First-principles data

formula & symmetry & theory & result \\
\hline
Cu₃ScSe₃ & No. 148 & vdW-DF-cx & volume 18 Å³ per atom \\
MgZnO2 & P-4m2 & DFT (LDA) & lattice constant a 3.216 Å; lattice constant c 4.428 Å; density 4.411 g/cm³; mean distance to the nearest neighbour 1.950 Å; shortest distance from O to its first shell of neighbours 1.947 Å; longest distance from O to its first shell of neighbours 1.958 Å \\